Calculated properties

cubic Na₃Hg (No. 225) / DFT-r2SCAN / net magnetic moment μ 0.0 μ_B/atom
tetragonal ZrTa₆Se₂S (No. 129) / DFT-PBE / theoretical band gap 0.0 eV
monoclinic Ra₂SbSe (No. 12) / DFT-HSE06 / theoretical Eg (direct) 0.64 eV
hexagonal Ba₃CuMn₂O₉ (No. 194) / DFT-r2SCAN / cell volume per atom 13 A^3/atom
Cs3Lu2Br9 (P-3m1) / r2SCAN+rVV10 / theoretical band gap 4.4 eV
orthorhombic Fe₂BrF₅ (No. 38) / r2SCAN+U / theoretical band gap 2.0 eV
monoclinic Rb₂BiInF₆ (No. 12) / DFT-r2SCAN / formation energy per atom -2.6 eV atom⁻¹
orthorhombic europium(II) tetraborate (No. 31) / DFT-r2SCAN (remark: the magnetic order is undecided) / net magnetic moment μ 0.6 μ_B/atom
cubic Zr₃FeCo₄ (No. 229) / DFT-r2SCAN / formation energy per atom -0.2 eV atom⁻¹
orthorhombic NbGa₄ (No. 63) / DFT-PBE / mass density 7.37 g cm⁻³ / energy relative to competing phases 115 meV/atom / atomization energy per atom 3.62 eV atom⁻¹ / total density of states (TDOS) at EF 0.53 per eV per atom
tetragonal CaPtAs (No. 109) / DFT-r2SCAN / mass density 8.00 g cm⁻³ / energy relative to competing phases 7 meV/atom / atomization energy per atom 4.69 eV atom⁻¹ / total density of states (TDOS) at EF 0.35 per eV per atom
rhombohedral Li₁₃Zn₅Si₂ (No. 160) / DFT-PBE / formation energy per atom -0.2 eV atom⁻¹